Computed values

formula	symmetry	system	method	remark	result
Pt8Ge3Si5	Cm	As substituting for Si (next to 6 Pt and 2 Si), 20% As	DFT-PBEsol	-	DOS within ~0.4 eV of EF 0.305 states/eV per atom
FeCoNi₄B₆	Cm	-	DFT-r2SCAN	-	net spin moment 0.1 μ_B/atom
Cs₂S₃ (100)	Cmc2₁	15.1 Å thick film	PW91	-	calculated electronic band gap 1.5 eV
SrCu2O3	Pmmn	(100) surface, 4.0 Å film	DFT-PBE	-	surface energy σ 0.8 J/m2
InBN₂	Cm	-	DFT-PBEsol	-	atomic volume 11 Å³ per atom
Ni2GaAs	Pmn21	-	PET-OMat-S (machine-learned potential)	-	bulk modulus 129 GPa
PbGe₃	Cmcm	-	SevenNet-0 (machine-learned potential)	doubtful: it relaxed to a cell whose proportions differ from the given one's by over 8%	atomic volume 29 Å³ per atom
ZnSiAsSb	R3m	-	DFT-PBEsol	-	ΔHf 0.0 eV per atom